Computed values

Nb₃W₃AlSn [R3] / GGA-PBEsol / mean atomic volume 17 Å³/atom
Ru₃Co₂Al₅ [P4/mmm] / HISS / mean atomic volume 12 Å³/atom